Simulation summary

Compound, Symmetry, Theory, Remark, Formation energy [eV per atom]
trigonal AlAsBiGa, "P3m1, #156", LDA, -, -0.13
tetragonal H4PdSr2, "I4/mmm, #139", LDA, doubtful: it includes the strain energy of another functional's geometry, -0.65
tetragonal AgSnZr2, "I4/mmm, #139", r²SCAN, -, -0.34
tetragonal BIn2LaNi2, "P4/mmm, #123", LDA, doubtful: it includes the strain energy of another functional's geometry, -0.30
rhombohedral ordered Ga0.8Al0.2As, "R3m, #160", PET-MAD-S 1.6+D3(BJ) (machine-learned potential), -, -0.47
tetragonal C4Mo3N2Ti3, "P4mm, #99", r2SCAN+SOC, -, -0.73
Ti2MoZn, Fm-3m, PBEsol, -, -0.17
K4H3Br, Pmmm, LDA, -, -0.69
tetragonal AgBaMg2Zn, "I4mm, #107", vdW-DF, -, -0.29
triclinic S2Te4W3, "P1, #1", rVV10, -, -0.26
tetragonal AlTaZn, "P4/nmm, #129", PET-OMat-S (machine-learned potential), -, -0.10
tetragonal In3Pd2Pt, "P4/mmm, #123", PET-MAD-S 1.6 (machine-learned potential), -, -0.53
HgZnPb2As4, I-4, PBEsol, -, 0.08
trigonal HfMo3Se2Te6, "P3m1, #156", HSE06, doubtful: it includes the strain energy of another functional's geometry, -0.53
Ti4ZnInO2, P-6m2, PBEsol, -, -1.41
tetragonal calcium magnesium oxide, "P4/nmm, #129", PBEsol, -, -2.65